Computed values

formula & space group & system & method & remark & result & experimental value \\
\hline
tetragonal Nb$_{5}$Tl$_{2}$Te$_{2}$ (niobium thallium telluride) & P4/nmm & - & PBEsol & - & D$_{calc}$ 9.42 g/cc; N(E$_{F}$) 0.80 per eV per atom & - \\
CsCl-type LuPd & Pm-3m & (110) surface & r²SCAN+rVV10 & - & surface energy per unit area 1.4 J m⁻² & - \\
tetragonal BaC$_{2}$K$_{4}$N$_{4}$S & I4/mmm & - & r2SCAN & - & formation energy per atom -0.8 eV per atom & - \\
triclinic B$_{16}$Bi$_{8}$Fe$_{7}$LaO$_{48}$ & P$\bar{1}$ & - & r²SCAN+U & - & D$_{calc}$ 5.86 g/cc & - \\
monoclinic Ag$_{12}$Mg$_{5}$PdSe$_{24}$Si$_{6}$ & C2 & - & HSEsol & - & formation energy per atom -0.6 eV per atom & - \\
hexagonal O$_{2}$SSc$_{2}$ & P6$_{3}$/mmc & - & the study of doping limits (r²SCAN, against HSE06's band edges) & - & p-type dopability limit above the valence band edge -0.02 eV; E$_{CBM}$ − E$_{pin}$ for n-type doping -0.51 eV & - \\
monoclinic Dy$_{2}$Pt$_{2}$O$_{7}$ (dysprosium platinum oxide) & P2$_{1}$ & - & r2SCAN & - & formation energy per atom -2.1 eV per atom & - \\
rhombohedral Cr$_{3}$MoO$_{6}$ (chromium molybdenum oxide) & R3 & - & r²SCAN+U & - & formation energy per atom -2.2 eV per atom & - \\
rhombohedral Ge$_{3}$O$_{12}$Sn$_{5}$ & R$\bar{3}$ & N dopant on an O site (N$_{\mathrm{O}}$) & r²SCAN+rVV10, against HSE06's band edges & - & defect acceptor level above the valence band edge 0.78 eV; N defect level depth (deepest level) 0.78 eV & - \\
tetragonal LiInS$_{2}$ (lithium indium sulfide) & I4$_{1}$/amd & - & r2SCAN & - & magnetic moment per atom 0.0 Bohr magnetons per atom & - \\
orthorhombic ScWC$_{2}$ (scandium tungsten carbide) & Pnma & - & r2SCAN & - & volume per atom 12 Å^3/atom & - \\
tetragonal Zr$_{4}$Fe$_{3}$RuGe$_{4}$ (zirconium iron ruthenium germanide) & P$\bar{4}$2m & - & r2SCAN & - & bulk modulus B 151 GPa & - \\
Ti3Mo2Au3C4 & P-3m1 & - & r2SCAN & - & D$_{calc}$ 10.70 g/cc; formation energy with respect to competing phases 41 meV/atom; cohesive energy 6.01 eV per atom; N(E$_{F}$) 0.47 per eV per atom & - \\
monoclinic Ge$_{6}$O$_{14}$Te & P2$_{1}$ & - & r²SCAN+rVV10 & - & formation energy per atom -1.7 eV per atom & - \\
triclinic Ni$_{17}$Rh$_{2}$O$_{20}$ (nickel rhodium oxide) & P1 & - & r²SCAN+U & - & D$_{calc}$ 6.86 g/cc; formation energy with respect to competing phases 40 meV/atom & - \\
triclinic Ni$_{6}$IrZn$_{3}$Al$_{2}$ intermetallic & P1 & - & r2SCAN & - & magnetic moment per atom 0.0 Bohr magnetons per atom & - \\
rhombohedral Al$_{7}$Te$_{10}$ (aluminum telluride) & R32 & - & r²SCAN+rVV10 & - & shear modulus G 17 GPa; E-modulus 41 GPa & - \\
(111) B2 LaTl surface & - & - & r²SCAN+rVV10 & - & surface energy per unit area 1.0 J m⁻² & - \\
BiCuSe2 & P-3m1 & - & r²SCAN+rVV10 & - & magnetic moment per atom 0.0 Bohr magnetons per atom & - \\
hexagonal ZnS (zinc sulfide) & P6$_{3}$mc & - & r2SCAN & - & bulk modulus B 79 GPa & ZnS (sphalerite, F-43m): bulk modulus = 75.2 GPa (isotropic polycrystal average) \\
tetragonal CsNdIr$_{4}$Si$_{4}$ (cesium neodymium iridium silicide) & P4mm & - & r2SCAN & - & shear modulus G 33 GPa; E-modulus 83 GPa & - \\
MgPdTeO6 & P312 & - & NEVPT2 & - & E(³T_2) of Ni²⁺ 0.78 eV; position of the ³A_2(³F) → ³T_1(³F) band of Ni²⁺ 1.33 eV; Ni²⁺ ³A_2 → ³T_1(P) transition energy 3.03 eV & - \\
rhombohedral Sr$_{3}$SnTe$_{4}$ (strontium tin telluride) & R$\bar{3}$m & Na dopant on a Sr site (Na$_{\mathrm{Sr}}$) & a hydrogen-like model (on r²SCAN's band mass) & a hydrogen-like estimate & defect acceptor level above the valence band edge 0.02 eV; depth ΔE of the deepest defect level from the closer of E$_{c}$ and E$_{v}$ 0.02 eV & - \\
rhombohedral C$_{2}$CeN$_{2}$Zr$_{3}$ & R$\bar{3}$m & - & r2SCAN & - & bulk modulus B 205 GPa & - \\
trigonal CdZn$_{2}$Sn$_{3}$O$_{9}$ (cadmium zinc tin oxide) & P3c1 & - & r2SCAN & - & magnetic moment per atom 0.0 Bohr magnetons per atom & - \\
monoclinic O$_{24}$SiSr$_{23}$ & Pm & - & r2SCAN & - & formation energy per atom -2.9 eV per atom & - \\
(0001) hexagonal CSi$_{3}$Zr$_{5}$ surface & P6$_{3}$/mcm & - & r2SCAN & - & surface energy per unit area 2.0 J m⁻² & - \\
monoclinic AlCuSiTe$_{4}$ & Pc & carriers: holes & HSE06 & - & smallest principal hole effective mass (HSE06) 0.21 mₑ; m$_{h}$* in the heaviest direction (HSE06) 0.80 mₑ; assured hole density-of-states effective mass (HSE06) 0.43 mₑ; N$_{v}$*K* for holes (HSE06) 1.1; assured hole complexity factor calculated with the HSE06 hybrid functional 1.1; minimum vertical separation between the two highest valence bands near the VBM (HSE06) 0.25 eV & - \\
trigonal C$_{12}$F$_{9}$Hf$_{8}$Zr$_{8}$ & P$\bar{3}$m1 & - & PBEsol & - & magnetic moment per atom 0.0 Bohr magnetons per atom & - \\
SrCaNi2B2N2 & P21/m & - & r²SCAN+rVV10 & - & bulk modulus B 130 GPa & - \\
guanajuatite (Bi$_{2}$Se$_{3}$) & - & - & HSE06 & - & calculated E$_{g}$ 1.4 eV & Bi2Se3 (R-3m): band gap = 0.3 eV (298 K) \\
orthorhombic BiAlO$_{3}$ (bismuth aluminum oxide) & Pcca & - & r2SCAN & - & high-frequency dielectric constant ε$_{∞}$ used in the polaron model 4.37; static relative permittivity ε$_{s}$ entering the polaron model 25.5; average LO phonon energy 46 meV & - \\